Simulation summary

Mg3ZnO4 in Cmmm was studied in rigid-ion Morse (force field), where its structural energy difference relative to the C2/m form equals 0.26 meV atom⁻¹.